Calculated properties

amorphous InGaZnO4 (cooled at 270 K/ps), Ga atom (bonded to 4 O; 3.29 Å from the defect) at an O vacancy holding one H (charge +1; as H on metal; the missing O was bonded to 2 In and 1 Zn; nearest metals Zn at 1.9 Å, In at 2.1 Å, In at 2.3 Å, Ga at 3.2 Å and Ga at 3.3 Å)
functional: HSE06 on r2SCAN geometries
remark: such values missed their lab check; a learned potential made the glass
C_Q (e²qQ/h) of ⁷¹Ga: 18.8 MHz